AlGa2Ti4Ge5 (space group I-4m2), oxygen interstitial (O_i); DFT-PBEsol; interstitial oxygen binding energy 2.28 eV; ΔV on adding one O atom 10.1 Å^3; O-induced change in net cell magnetic moment (one atom added) 0.00 Bohr magnetons
TaV3C (space group Pnma), interstitial C; DFT-PBEsol; interstitial carbon binding energy 0.82 eV; ΔV on adding one C atom 6.1 Å^3; C-induced change in net cell magnetic moment (one atom added) 0.00 Bohr magnetons
NiCa16Si7O32 (space group Cm); DFT (r2SCAN) (remark: the magnetic order is undecided); magnetic moment per atom 0.1 Bohr magnetons per atom
CaSnSiO5 (space group C2/c); r2SCAN+rVV10; theoretical density 4.57 g cm⁻³; signed distance to the hull of all other phases (positive above) -7 meV per atom; cohesion energy 5.91 eV/atom [lab value: density 4.3 g/cm³ (malayaite)]
TaBaO3 (space group Pm-3m), (1 0 0) surface plane; r2SCAN+rVV10; surface energy σ 1.5 J/m2
BaV2O10As2 (space group P2_1/c); r2SCAN+U; shear modulus of elasticity 29 GPa; Young's modulus 75 GPa
MnMg2F6 (space group P-31m), (11-20) surface plane; r2SCAN+U; surface energy σ 0.8 J/m2
La2Zr2O7 (space group Fd-3m), (211) surface; r2SCAN+rVV10; surface energy σ 1.9 J/m2
IrLi (space group P-6m2); DFT (r2SCAN); theoretical density 12.46 g cm⁻³; signed distance to the hull of all other phases (positive above) 31 meV per atom; cohesion energy 4.59 eV/atom; N(E_F) 0.73 per eV per atom
cubic calcium metasilicate perovskite, (2 2 1) surface plane; DFT (r2SCAN); surface energy σ 1.2 J/m2
Ge3As2Se6 (space group R-3m), (0001) surface; r2SCAN+rVV10 (remark: the crystal distorts in a learned potential); semilocal electron affinity χ = E_vac − E_C 4.45 eV; semilocal ionisation potential IP = E_vac − E_V 4.82 eV
MgPb2O5 (space group Cmcm), antimony atom occupying a lead lattice site (SbPb); the study of a defect (r2SCAN, against HSE06's band edges); defect formation energy at mid-gap under the most favorable growth conditions -0.75 eV; defect formation energy E_f (most stable site, E_F at mid-gap, growth conditions favoring the defect) -0.75 eV
Th5As4Se (space group Immm); r2SCAN+rVV10; B_0 108 GPa
RbSmO2 (space group R-3m), neutral O vacancy, O-rich; DFT (r2SCAN); energy of formation 6.9 eV
cesium tetrafluoroberyllate (space group Pnma); r2SCAN+rVV10; theoretical density 4.50 g cm⁻³; signed distance to the hull of all other phases (positive above) -42 meV per atom; cohesion energy 4.65 eV/atom
In2AsTe3 (space group Immm), (0 1 0) surface plane; RPBE (remark: relaxed again to a volume 9% larger than its try's); CO adsorption energy (RPBE) -0.02 eV; COOH adsorption energy (RPBE) 0.27 eV; E_ads(CO) − E_ads(COOH) (RPBE) -0.29 eV
half-Heusler RhScTe, temperature: 300, doping: 20; DFT (r2SCAN); Fermi surface complexity factor at 300 K for an electron concentration of 10²⁰ cm⁻³ 8.5; ratio of the maximum n-type power factor along the best axis to the worst-axis power factor at the same carrier concentration and 300 K 1.0; Fermi surface complexity factor at 300 K for a hole concentration of 10²⁰ cm⁻³ 2.3; p-type PF_best/PF_worst at 300 K and the optimal doping for the best axis 1.0
Ni4HfAs2 (space group P4_2/mnm); DFT (r2SCAN); shear modulus of elasticity 65 GPa; Young's modulus 175 GPa
Tl23CuMg4Cl32 (space group Cmmm); HSEsol; ΔH_f -1.2 eV/atom
In2Ag2Te3Se (space group C2); r2SCAN+rVV10; ΔH_f -0.4 eV/atom
ordered GeTe0.2Se0.8 (space group R3m); r2SCAN+rVV10; shear modulus of elasticity 27 GPa; Young's modulus 65 GPa
Zn5Y2Si (space group P2_1/m); r2SCAN+rVV10; B_0 86 GPa
ZnGa2SnP4 (space group I-42m), (110) surface; DFT (r2SCAN); surface energy σ 0.9 J/m2
tetraarsenic triselenide (space group Pnma), germanium atom occupying an arsenic lattice site (GeAs); r2SCAN+rVV10, against HSE06's band edges; depth of the defect's deepest level from the nearer band edge 0.34 eV; E_A − E_V of the dopant 0.34 eV